Simulation summary

Nb<sub>3</sub>CN<sub>2</sub> (001) [Immm, orthorhombic], d<sub>slab</sub> = 9.4 Å / DFT (PBEsol) / average distance from each atom to its closest neighbor 2.123 Å / film thickness measured between the outermost atomic centers 7.732 Å / minimum distance between any two atoms 2.044 Å
Sr<sub>3</sub>Ca<sub>3</sub>Au<sub>2</sub>Zn<sub>2</sub> [Amm2, orthorhombic] / PBE+D3 / D(E) averaged from about 0.4 eV below to about 0.4 eV above E<sub>F</sub> 0.710 states/eV per atom
InGa2AlAs4 [R3m], N substituting for As (next to 4 Ga), 1 in 16 / DFT (PBE) / length of lattice vector a 4.089 Å / length of lattice vector c 40.15 Å / ⟨d<sub>NN</sub>⟩ (dopant site, 4-fold coordination) 2.138 Å / change in average atomic volume -3.584 %
IrCu<sub>5</sub> (100) [C2/m, monoclinic], d<sub>slab</sub> = 12.5 Å / DFT (PBEsol) / average distance from each atom to its closest neighbor 2.521 Å / film thickness measured between the outermost atomic centers 10.46 Å / minimum distance between any two atoms 2.494 Å